Calculated properties

Calculations on the etch step (*Si)(*SiH)SiF2 + HF(g) → (*Si)SiF3 + *SiH2 (HF breaking the Si-Si chain bond; once the site has reacted with 1 HF) on Si(110), with one H on each top Si atom (1.25 nm² cell) with transition-state theory on r2SCAN+rVV10 (remark: this method missed its lab check on barriers) yield a log₁₀ of the barrier-crossing rate (s⁻¹ per free site) from the gas phase at 25 °C and 1 Torr of -11.5, a log₁₀ of the barrier-crossing rate (s⁻¹ per free site) from the gas phase at 250 °C and 1 Torr of -5.5, a log₁₀ of the barrier-crossing rate (s⁻¹ per free site) from the gas phase at 600 °C and 1 Torr of -2.2, a log₁₀ of the surface reaction rate constant k (s⁻¹) from the adsorbed state at 25 °C of -6.5 and a log₁₀ of the surface reaction rate constant k (s⁻¹) from the adsorbed state at 250 °C of 1.1.

Calculations on V_O+H+F near the interface of amorphous HfO2 on amorphous In3GaZn2O8 (0.5 Å into the amorphous In3GaZn2O8 from interface 1) with HSE (remark: one site in one model) yield a net spin moment of the cell at charge 0 of 0.00 μ_B.

With LAK on r2SCAN geometries, we obtain for an O atom (bonded to 2 In and 1 Zn; 3.24 Å from the defect) at an O vacancy (charge 0; the missing O was bonded to 1 In, 1 Ga and 1 Zn; nearest metals Zn at 1.7 Å, In at 1.8 Å, Ga at 2.4 Å, Zn at 2.9 Å and In at 3.2 Å) in amorphous In-Ga-Zn oxide (In:Ga:Zn = 2:1:2) (remark: such values missed their lab check; a learned potential made the glass) a ¹⁷O QCC (C_Q) of 5.22 MHz.

Calculations on an O atom (bonded to C, and to 2 Mo of the surface) of intact adsorbed MeCHO on clean Mo(110) surface (coverage 0.89 per nm²) with PBEsol ΔSCF on r2SCAN+rVV10 geometries yield an O 1s core-electron binding energy (CEBE) from EF on a scale anchored to one measured line of 531.43 eV.

Calculations on Y,Ti-codoped polar orthorhombic (Pca2_1) HfO2 with Y on 12.5% and Ti on 6.25% of the cation sites and compensating vacancies on 3.12% of the O sites (stress-free, one quasi-random Hf26Y4Ti2O62 cell, single domain, axis 1 the long one and 3 along the polarization as counted from fluorite) with r2SCAN+rVV10 (remark: not checked against measurements; the polar phase is strongly distorted) yield an elastic stiffness coefficient c44 (Voigt notation) of 78 GPa, an elastic stiffness coefficient c55 (Voigt notation) of 71 GPa and an elastic stiffness coefficient c66 (Voigt notation) of 93 GPa.

With PBE0-D3(BJ), we obtain for the gas-phase reaction SiI3OCH(CH2N(CH3)2)(CH3) → SiIOCH(CH2N(CH3)2)(CH3) + I2 (remark: not checked against measurements) a ΔH_rxn at 298 K of 219.9 kJ/mol and a molar reaction entropy at 298 K, 1 bar of 151 J/(mol K).

Calculations on O substituting for Pt in an off-center position in PtAl2 in Fm-3m with r2SCAN + defect scattering theory (remark: not checked against measurements) yield a residual resistivity per atomic percent in the dilute limit of 13.8 μΩ cm per at.%.

Calculations on the Langmuir–Hinshelwood step SiN(CH3)2* + H* → HN(CH3)2* + Si* on Co/Si-terminated CoSi(100) with optB88-vdW//rev-vdW-DF2 (remark: the same calculation in rev-vdW-DF2 missed its lab check; the saddle is only one stage's, and another may be higher; DFT didn't follow the whole path) yield a ΔE‡ from the separately adsorbed reactants of 0.78 eV.

Calculations on (Ca, Ta)-codoped w-AlN with Ca on 25% and Ta on 12.5% of cation sites (stress-free, one quasi-random Al30Ca12Ta6N48 cell, single domain) with DFT-LDA (remark: the same calculation in r2SCAN+rVV10 missed its lab check) yield a d33 of 27.6 pm/V, a d31 of -8.7 pm/V, a d15 of -4.7 pm/V and a substrate-clamped piezoelectric response d33,f along c of 16.05 pm/V.

Calculations on W at the Ti position in anatase TiO2 in I41/amd (with the pure elements as reservoirs) with HSE (remark: a hybrid suits this metal reservoir poorly; not checked against measurements) yield a defect formation energy with EF halfway between the VBM and CBM of 0.93 eV, a q minimizing the formation energy E_f(q) at EF = Eg/2 above the VBM of 2 e, an E_form at the VBM (q = +2) of -2.75 eV and an E_form at the VBM (q = +1) of 0.89 eV.

Calculations on a surface Ti atom (bonded to 5 N, and to O of the adsorbate; 0.2 Å above the adsorbate-free surface's top heavy atom; one of 2 alike) beside reacted H2O2 (split into 2 × OH (on Ti)) on bare TiN(100) (coverage 0.86 per nm²) with r2SCAN ΔSCF on r2SCAN+rVV10 geometries (remark: its lab check passed, but had no case like this; its calibration, in a metal, may not carry over; other products may be lower) yield a Ti 2p3/2 core-electron binding energy (CEBE) from EF on a scale anchored to one measured line of 455.58 eV.

Calculations on the reaction Hf(NMe2)4 → C8H23HfN4* + H* (by C-H scission; Hf(NMe2)4 = tetrakis(dimethylamido)hafnium) at a full inhibitor layer of pyrrole (bound by pyrrole → C4H4N* + ½ H2; 4.0 per nm²), less one molecule per cell, on clean Cu(111) surface (1.48 nm² cell, gas at 10 Pa) with transition-state theory on rev-vdW-DF2//r2SCAN+rVV10 (remark: not checked against measurements; with estimated vibrations) yield a kB T² d ln k/dT for the reaction from the adsorbed state at 250 °C of 0.78 eV, a log10[k(250 °C)/s⁻¹] for the adsorbed precursor state reacting of 5.6, a log10 kr (reverse reaction, kr in s⁻¹) at 250 °C of 9.8 and a log10 γ (γ = reaction probability per collision) at 250 °C of -8.5.

Calculations on MgO (rock salt) ((111) film clamped to the lattice of NbN, space group R-3m, pseudocubic axes a ≤ b ≤ c, single domain at 0 K and fixed strain) with GGA-PBEsol (remark: not checked against measurements; r2SCAN+rVV10 misses the rise in permittivity seen in real (Be,Mg)O films) yield a smallest eigenvalue of the static dielectric tensor of 12.5, a second-largest principal static dielectric constant of 13.0 and an ε_static (largest eigenvalue) of 13.0.

With PW6B95-D3(BJ)//ωB97X-D3(BJ), we obtain for the post-reaction complex of the gas-phase protolysis Co(CH2CHCH2)(CO)3 + HCl → CoCl(CO)3 + CH3CHCH2 (singlet) (remark: not checked against measurements) a ΔH_298 with respect to the isolated reactants of -69.1 kJ/mol.

Calculations on the reaction SiHF* → SiF* + H* on Ru/Si-terminated CsCl-type RuSi(110) with harmonic transition-state theory on optB88-vdW//rev-vdW-DF2 (remark: the same calculation in rev-vdW-DF2 missed its lab check on barriers) yield a log₁₀ of the forward rate constant kf (s⁻¹) at 200 °C of 5.7, a log₁₀ of the forward rate constant kf (s⁻¹) at 300 °C of 7.0, a log₁₀ of the forward rate constant kf (s⁻¹) at 400 °C of 7.9 and a log10 kb (s⁻¹ per site, unit coverages) at 300 °C of 7.2.

With DFT-LDA, we obtain for scandium-doped wurtzite GaN (8.33% of cation sites) ((0001) film at -1% biaxial strain, one quasi-random Ga44Sc4N48 cell) (remark: not checked against measurements) a static dielectric tensor component ε11 = ε22 at constant strain (3 ∥ c) of 9.81 and a static dielectric tensor component ε33 at fixed strain of 11.07.

With binary-encounter-Bethe (BEB) theory on Hartree-Fock orbitals with an ωB97M-V threshold, we obtain for gaseous AlMeI2 (name: diiodo(methyl)aluminium) (remark: not checked against measurements) a maximum total electron ionization cross section σ_max of 16.1 Å² and an incident electron energy at maximum ionization cross section of 56 eV.

Calculations on Hf0.5Zr0.5O2 (polar orthorhombic Pca2₁) doped with La on 6.25% of the cation sublattice and charge-balanced by vacancies on 1.56% of O sites (stress-free, one quasi-random Hf15Zr15La2O63 cell) with r2SCAN+rVV10 (remark: not checked against measurements) yield an arithmetic mean of the Voigt and Reuss bulk moduli of 203 GPa and a VRH shear modulus of 102 GPa.

Calculations on lanthanum-doped wurtzite GaN (33.3% of cation sites) ((0001) film at -2% biaxial strain, one quasi-random Ga32La16N48 cell) with r2SCAN+rVV10 yield an average Born dynamical charge of Ga transverse to the c axis of 2.69 e, a mean Z*zz of Ga (z ∥ c) of 2.84 e, an average Born dynamical charge of La transverse to the c axis of 3.93 e, a mean Z*zz of La (z ∥ c) of 4.06 e, an average Born dynamical charge of N transverse to the c axis of -3.11 e and a mean Z*zz of N (z ∥ c) of -3.25 e.

Calculations on an O atom (bonded to 1 H at 1.01 Å, 1 Ga at 1.97 Å and 2 In at 2.17 to 2.42 Å; bonded to the added H; 4.1 Å into the amorphous InGaZnO4 from the interface) at Sn on Ga's site with added H (charge +2; 3.1 Å into the amorphous InGaZnO4 from the interface) in a stack of non-crystalline SiO2 layer over a non-crystalline InGaZnO4 underlayer with r2SCAN ΔSCF on HSE06 geometries (remark: atoms' shifts narrowly missed their lab check; one small model of the interface) yield an O 1s CLS vs. mean BE inside defect-free a-InGaZnO4 of 2.23 eV.

Calculations on the reaction O-H* + MoOCl4 → O-MoCl4(OH)* on amorphous SiO2 with 4.1 OH per 100 Å² of surface (1.45 nm² cell, gas at 10 Pa) with transition-state theory on HSE06-D3(BJ)//r2SCAN+rVV10 (remark: r2SCAN+rVV10 missed its lab check on sticking probabilities; one patch of a glass that a learned potential made; the product can fall back, so it assumes a further step that takes 1 s; the product is barely a minimum; the slab has a lower form; with estimated vibrations) yield a common logarithm of the net per-site reaction rate in s⁻¹ at 150 °C, competition from other reactions ignored of -13.3, a common logarithm of the net per-site reaction rate in s⁻¹ at 250 °C, competition from other reactions ignored of -13.5, a common logarithm of the net per-site reaction rate in s⁻¹ at 350 °C, competition from other reactions ignored of -13.6 and a common logarithm of the net per-site reaction rate in s⁻¹ at 450 °C, competition from other reactions ignored of -13.7.

With r2SCAN with semicore states, we obtain for an O atom (bonded to 1 In and 2 Ga at 1.84 to 2.13 Å) in a-InGaZnO (In:Ga:Zn = 1:2:1) (defect-free, quenched sample 2) (remark: such values missed their lab check; a learned potential made the glass) a ¹⁷O QCC (C_Q) of 4.36 MHz.

Calculations on the reaction CHCO* → CH* + CO* on Co(0001) with r2SCAN+rVV10//rev-vdW-DF2 (remark: not checked against measurements) yield a ΔEr (each adsorbed species calculated separately) of -0.01 eV.

Calculations on antipolar orthorhombic (Pbca) Hf0.5Zr0.5O2 with Gd on 6.25% of the cation sites, Ce on 3.12% of the cation sites and compensating vacancies on 1.56% of the O sites (stress-free, one quasi-random Zr15Hf14Gd2CeO63 cell) with GGA-PBEsol (remark: not checked against measurements) yield a shortest pseudocubic lattice parameter of 5.046 angstrom, a length of the middle pseudocubic axis of 5.104 angstrom and a longest pseudocubic axis of 5.251 angstrom.

Calculations on an O atom (of a hydroxyl; neighbours Ga at 1.85 Å (which has 4 O), Zn at 2.00 Å (3 O); H at 0.983 Å; 0.98 Å from the defect) at interstitial H (charge -1; as a hydroxyl; nearest metals Ga at 2.5 Å, Zn at 2.5 Å, Ga at 2.6 Å, In at 3.0 Å and Zn at 3.4 Å) in a-InGaZnO (In:Ga:Zn = 1:3:2) with LAK ΔSCF on r2SCAN geometries (remark: a learned potential made the glass; metals trap two of the electrons, and in HSE06 such forms are almost never as stable as charge +1; without the cell's charged background, about 0.2 eV higher per unit of positive charge) yield an O 1s XPS binding energy shift vs. the mean over O atoms in the defect-free film of 0.93 eV.

With r²SCAN, we obtain for Pca2₁ HfO2 with 6.25% Si on the cation sites ((111) film at -2% biaxial strain, one quasi-random Hf30Si2O64 cell) (remark: not checked against measurements) an a of 5.270 angstrom, a b of 4.958 angstrom and a cell parameter c of 5.004 angstrom.

With HSE06 on r2SCAN geometries, we obtain for a Zn atom (bonded to 4 O; 3.49 Å from the defect) at an O vacancy (charge 0; the missing O was bonded to 2 Ga and 1 Zn; nearest metals Ga at 1.6 Å, Ga at 1.6 Å, Zn at 2.9 Å, Zn at 3.4 Å and Zn at 3.4 Å) in amorphous Ga-Zn-O with Ga:Zn = 1:2 (remark: such values missed their lab check; a learned potential made the glass; includes a lasting rearrangement of the glass) a C_Q (e²qQ/h) of ⁶⁷Zn of -20.9 MHz.

Calculations on an O atom (bonded to 3 In and 1 Ga; 2.59 Å from the defect) at an O vacancy holding one H (charge -1; as H on metal; the missing O was bonded to 2 In and 1 Zn; nearest metals Zn at 1.4 Å, Ga at 1.5 Å, In at 2.4 Å, Zn at 2.9 Å and Zn at 3.5 Å) in amorphous InGaZnO4 quenched at 3 K/ps with LAK on r2SCAN geometries (remark: such values missed their lab check; a learned potential made the glass; metals trap two of the electrons, and in HSE06 such forms are almost never as stable as charge +1) yield a ¹⁷O QCC (C_Q) of -2.09 MHz.

With HSE06 on r2SCAN+rVV10 geometries, we obtain for (In, Cl)-codoped TiO2 in the α-PbO2 structure (1 In_Ti + 1 Cl_O in 8 f.u.) (lowest arrangement found, stress-free) (remark: the same calculation in r2SCAN+rVV10 missed its lab check; these methods wrongly put other TiO2 phases below rutile; the α-PbO2-type cell's phonons weren't tested) a ΔE_tot w.r.t. the rutile-type phase of 52.5 meV per formula unit.

Calculations on the reaction [C4H9S]* + Ru(EtCp)2 → EtCp* + [C4H9S]Ru(EtCp) (Ru(EtCp)2 = bis(ethylcyclopentadienyl)ruthenium) at a full inhibitor layer of butanethiol (bound by BuSH + OH* → C4H9S* + H2O; 5.7 per nm²), less one molecule per cell, on wz-CoO(0001) with 5.7 bridging OH nm⁻², as a model of the native oxide on cobalt (1.40 nm² cell, gas at 10 Pa) with transition-state theory on r2SCAN+rVV10 (remark: not checked against measurements; from a constrained structure, not a true saddle; the final products' energy is unknown; with estimated vibrations) yield a common logarithm of the net per-site reaction rate in s⁻¹ at 150 °C, competition from other reactions ignored of -71.1, a common logarithm of the net per-site reaction rate in s⁻¹ at 250 °C, competition from other reactions ignored of -57.7 and a common logarithm of the net per-site reaction rate in s⁻¹ at 350 °C, competition from other reactions ignored of -48.6.

With r2SCAN+rVV10//rev-vdW-DF2, we obtain for the reaction NH2* + O* → NH* + OH* on Si-terminated NiSi2(111) (remark: the same calculation in rev-vdW-DF2 missed its lab check) a ΔE‡ from the separately adsorbed reactants of 0.26 eV.

Calculations on LaRu4Sb12 in Im-3 (r2SCAN structure) with LAK + Boltzmann transport with a constant mean free path (remark: not checked against measurements) yield a transverse ordinary magnetoresistance Δρ/ρ0 (three-axis mean, B × mean free path = 100 T·nm) of 2.0 %, a transverse ordinary magnetoresistance Δρ/ρ0 (three-axis mean, B × mean free path = 1000 T·nm) of 61 %, a longitudinal orbital magnetoresistance Δρ/ρ at Bℓ = 100 T nm, averaged over three axes of 1.2 % and a longitudinal orbital magnetoresistance Δρ/ρ at Bℓ = 1000 T nm, averaged over three axes of 27 %.